Calculated properties

- half-Heusler ScPdSb(110) surface, 11.1 Å thin film: DFT (PBEsol) average distance from each atom to its closest neighbor 2.662 angstrom, distance between the top and bottom atomic planes of the slab 9.173 angstrom, shortest nearest-neighbor distance 2.564 angstrom
- TiNbGe₄(110) surface (space group F222), 6.5 Å thin film: DFT (PBEsol) average distance from each atom to its closest neighbor 2.528 angstrom, distance between the top and bottom atomic planes of the slab 6.156 angstrom, shortest nearest-neighbor distance 2.481 angstrom
- RuAl₂(101̄0) surface (space group P3̄m1), 14.8 Å thin film: DFT (PBEsol) average distance from each atom to its closest neighbor 2.509 angstrom, distance between the top and bottom atomic planes of the slab 13.76 angstrom, shortest nearest-neighbor distance 2.462 angstrom
- SrAl₂Si₂(112̄0) surface (space group P3̄m1), 4.2 Å thin film: DFT (PBEsol) average distance from each atom to its closest neighbor 2.586 angstrom, distance between the top and bottom atomic planes of the slab 2.373 angstrom, shortest nearest-neighbor distance 2.449 angstrom
- In3Al2PAs4 (space group R3m), (11-20) surface, 8.4 Å film: DFT (PBE) average distance from each atom to its closest neighbor 2.531 angstrom, distance between the top and bottom atomic planes of the slab 7.261 angstrom, shortest nearest-neighbor distance 2.366 angstrom
- güggenite (MgCu₂O₃), (010) surface plane, 4.8 Å thin film: DFT (PBE) average distance from each atom to its closest neighbor 2.033 angstrom, distance between the top and bottom atomic planes of the slab 2.765 angstrom, shortest nearest-neighbor distance 2.033 angstrom
- Ga₃Al₂AsSb₄(100) surface (space group Imm2), 6.4 Å thin film: r2SCAN meta-GGA average distance from each atom to its closest neighbor 2.596 angstrom, distance between the top and bottom atomic planes of the slab 4.883 angstrom, shortest nearest-neighbor distance 2.447 angstrom
- CrSBr (chromium thiobromide) (space group Pmmn), freestanding sheet, 2 monolayers: r2SCAN+rVV10 average distance from each atom to its closest neighbor 2.428 angstrom, out-of-plane distance between the outermost atoms 13.60 angstrom, average spacing between neighboring layers 8.002 angstrom
- Hf₃Ge₂(100) surface (space group P4/mbm), 3.5 Å thin film: DFT (PBEsol) average distance from each atom to its closest neighbor 2.742 angstrom, distance between the top and bottom atomic planes of the slab 2.071 angstrom, shortest nearest-neighbor distance 2.632 angstrom
- gamma-TiCu(001) surface, 17.5 Å thin film: DFT (PBEsol) average distance from each atom to its closest neighbor 2.563 angstrom, distance between the top and bottom atomic planes of the slab 15.72 angstrom, shortest nearest-neighbor distance 2.527 angstrom
- CaO (burnt lime), (110) surface plane, 6.8 Å thin film: DFT (PBE) average distance from each atom to its closest neighbor 2.242 angstrom, distance between the top and bottom atomic planes of the slab 4.890 angstrom, shortest nearest-neighbor distance 2.240 angstrom
- TiSiO4 (space group I41md), (110) surface, 6.6 Å film: DFT (PBE) average distance from each atom to its closest neighbor 1.770 angstrom, distance between the top and bottom atomic planes of the slab 6.225 angstrom, shortest nearest-neighbor distance 1.713 angstrom
- fluorite-type CoSi2 (space group Fm-3m), (311) surface, 4.8 Å film: DFT (PBEsol) average distance from each atom to its closest neighbor 2.256 angstrom, distance between the top and bottom atomic planes of the slab 3.739 angstrom, shortest nearest-neighbor distance 2.234 angstrom
- Cu₂O (red copper oxide) (space group Pn3̄m), (111) surface plane, 4.9 Å thin film: DFT (PBEsol) average distance from each atom to its closest neighbor 1.823 angstrom, distance between the top and bottom atomic planes of the slab 3.923 angstrom, shortest nearest-neighbor distance 1.803 angstrom
- ScAu₃(0001) surface (space group P6₃/mmc), 9.6 Å thin film: DFT (PBE) average distance from each atom to its closest neighbor 2.884 angstrom, distance between the top and bottom atomic planes of the slab 7.263 angstrom, shortest nearest-neighbor distance 2.848 angstrom
- MoSe₂ (molybdenum(IV) selenide) (space group P2₁/m), freestanding sheet, 2 monolayers: r2SCAN+D3(BJ) average distance from each atom to its closest neighbor 2.535 angstrom, out-of-plane distance between the outermost atoms 10.15 angstrom, average spacing between neighboring layers 6.435 angstrom